Computed values

Compound, Symmetry, Case, Method, Remark, Result
CH2NH adsorbed on Al/Co-terminated CoAl(110), -, -, RPBE//rev-vdW-DF2, the same calculation in rev-vdW-DF2 missed its lab check on binding energies, harmonic free energy of adsorption at 10 Pa (200 °C) 0.22 eV; harmonic free energy of adsorption at 10 Pa (300 °C) 0.49 eV; harmonic free energy of adsorption at 10 Pa (400 °C) 0.77 eV
SiCl3 adsorbed on Si-terminated NbSi2(10-12), -, -, r2SCAN+rVV10//rev-vdW-DF2, the same calculation in rev-vdW-DF2 missed its lab check, "formation energy (against HCl(g), SiH4(g) and H2(g)) -3.30 eV"
In2Bi, P63/mmc, r2SCAN structure, r2SCAN + Boltzmann transport with a constant mean free path, "this method missed its lab check; without dispersion, so weakly bound layers or chains may lie too far apart; a component's sign depends on the scattering that is assumed", ordinary weak-field Hall coefficient at 295 K (negative if electron-like) (field along a) -5.01 ×10⁻¹⁰ m³/C; ordinary weak-field Hall coefficient at 295 K (negative if electron-like) (field along c) -2.34 ×10⁻¹⁰ m³/C; ordinary weak-field Hall coefficient at 295 K (negative if electron-like) (averaged over directions) -4.12 ×10⁻¹⁰ m³/C
"hydroxylated β-Ga2O3(010), with 5.8 terminal OH and 5.8 bridging OH per nm²", -, "reaction O-H* + InCp → O-In* + CpH (first ligand exchange), 1.37 nm² cell", transition-state theory on HSE06-D3(BJ)//r2SCAN+rVV10, r2SCAN+rVV10 missed its lab check on barriers, "log10 of the rate constant of crossing the barrier in s⁻¹ (from the adsorbed state, 300 °C) 8.3; log10 of the rate constant of crossing the barrier in s⁻¹ (from the adsorbed state, 400 °C) 9.0"